First-principles data

formula	system	theory	remark	result
D023 Al3Zr(114) / 7 atomic planes of N-terminated rock-salt TiN(111) / D023 Al3Zr(114) junction	listed from the bottom up, matched at 1:8:1 surface cells, strained by up to 3.6%, close-packed rows parallel, the two leads aligned	r2SCAN	an idealized interface	interlayer distance between the lower Al3Zr and TiN 1.19 Å; min. Al-N interatomic distance, Al3Zr/TiN (bottom interface) 1.98 Å; min. Al-Ti interatomic distance, Al3Zr/TiN (bottom interface) 2.95 Å; min. Zr-N interatomic distance, Al3Zr/TiN (bottom interface) 2.21 Å; min. Zr-Ti interatomic distance, Al3Zr/TiN (bottom interface) 3.11 Å
Ta(NH)Cl adsorbed on N-terminated ε-TaN(10-11)	-	optB88-vdW//rev-vdW-DF2	the same calculation in rev-vdW-DF2 missed its lab check	formation energy relative to Ta(s), HCl(g), NH3(g) and H2(g) -3.53 eV
F⁻ formation from gaseous CF2ICF2I by electron-induced ion-pair dissociation, leaving CF2ICFI⁺	parent molecule: tetrafluoro-1,2-diiodoethane	r²SCAN-D4//ωB97X-D3(BJ)	not checked against measurements	thermodynamic energy threshold E_thr at 0 K 9.42 eV
free pair of neutral sodium and bromine atoms	lowest electronic state found, head-on collision, by centre-of-mass energy	scalar-relativistic PBE0	not checked against measurements	minimum interatomic separation R_min in a collision at 1000 eV 0.4598 Å; minimum interatomic separation R_min in a collision at 3000 eV 0.3025 Å